PBE run on YIrC2(010) surface (space group No. 38), slab thickness = 11.6 Å finished: work function = 4.16 eV
Buckingham (force field) run on TiO2(001) surface (space group No. 62), slab thickness = 9.0 Å finished: surface energy = 0.74 J/m2 [lab value: TiO2 (rutile, P42/mnm): mean surface energy = 2.2 J/m² (calorimetry)]
PBE run on GeSi5C5Sn (space group No. 156), C-site B (B(C)) (site 2 of 5), 5% B doping finished: lattice constant a = 3.257 Å, lattice constant c = 16.82 Å, mean distance from the doped site to its 4 nearest neighbours = 2.050 Å, change in volume per atom = 0.719 %
r2SCAN run on Zr2InC MAX phase, In-site Sn (Sn(In)), 1 out of 8 finished: lattice constant a = 3.365 Å, lattice constant c = 14.98 Å, mean distance from the doped site to its 12 nearest neighbours = 3.264 Å, change in volume per atom = -0.251 %
PBE run on Al2Cd (space group I4/mmm) finished: formation energy = 0.11 eV/atom
r2SCAN run on Sb2Se3, two-dimensional structure finished: electron affinity = 4.61 eV
HSE06 run on ScBi2AlO6 (space group No. 146) finished: calculated band gap = 2.75 eV
HSE06 run on Ga3AsSb2(100) surface (space group No. 119), slab thickness = 6.3 Å finished: ionization potential = 4.97 eV
MACE-MPA-0+D3(BJ) (machine-learned potential) run on Bi2Te3 (space group No. 166) finished: formation energy = -0.25 eV/atom [lab value: formation enthalpy = -77.4 kJ/mol (298 K)]
PBE run on ZrTa2C3(10-10) surface (space group No. 164), slab thickness = 8.3 Å finished: density of states within about 0.2 eV of the Fermi level = 0.336 states/eV per atom
PBE+D3(BJ) run on TiVTe4 (space group No. 10) finished: density of states within about 0.2 eV of the Fermi level = 0.582 states/eV per atom, spin polarisation near the Fermi level = 36.53 %, largest spin moment on one atom = 1.251 μB
HSE06@PBE run on PbSnO2 (space group P4mm), sheet, 2 layers (remark: doubtful) finished: ionization potential = 3.67 eV
PBE run on K, thin (111)-oriented layer, approximately 12 Å thick, with Na on the outermost K sites finished: work function = 2.26 eV
PBEsol run on tetragonal MoSi2(100) surface, slab thickness = 4.8 Å finished: density of states within about 0.2 eV of the Fermi level = 0.846 states/eV per atom
r2SCAN run on GaAlPAs (space group No. 25), neutral Ga-on-As antisite defect (Ga(As)), calculated in a cell of 32 atoms (remark: doubtful) finished: calculated widest gap near the Fermi level = 0.449 eV
r2SCAN run on hexagonal TaB2, neutral H interstitial defect (H(i)), 24-atom host supercell, Ta-rich regime finished: formation energy = 2.74 eV
r²SCAN+rVV10 run on Pb2Bi2Te5(010) surface (space group No. 8), slab thickness = 12.7 Å (remark: doubtful: it includes the strain energy of another functional's geometry) finished: surface energy = 0.28 J/m2
HSE03 run on MgMnMo2N4(11-20) surface (space group No. 164), slab thickness = 7.1 Å finished: magnetic moment = 0.38 μB/atom
PBE run on D019 MgCd3(0001) surface (space group No. 194), slab thickness = 5.1 Å finished: mean distance to the nearest neighbour = 3.124 Å, distance between the film's outermost nuclei = 2.644 Å, shortest distance between two atoms = 3.124 Å
r2SCAN run on PdNiSi2(001) surface (space group No. 11), slab thickness = 11.8 Å finished: surface energy = 1.81 J/m2
PBE+D4 run on LiH (space group No. 225) finished: formation energy = -0.49 eV/atom [lab value: formation enthalpy = -91 kJ/mol (NaCl type, 298 K)]
PBEsol run on Zr3Cu4Pb2 (space group No. 189) finished: lattice constant a = 6.641 Å, lattice constant c = 4.212 Å, density = 9.726 g/cm³, mean distance to the nearest neighbour = 2.579 Å, mean distance from Cu to its 6 nearest neighbours = 2.575 Å
r²SCAN+rVV10 run on rutile IrO2(100) surface, slab thickness = 9.1 Å finished: surface energy = 2.68 J/m2
LDA (VWN) run on Mo2C (space group Pbcn) finished: density of states within about 0.4 eV of the Fermi level = 0.563 states/eV per atom